Q: What does r2SCAN+D3(BJ)-ATM give for ordered Hf0.25Ti0.75O2 [No. 21]?
A: The cell volume per atom is 12.0 Å^3/atom.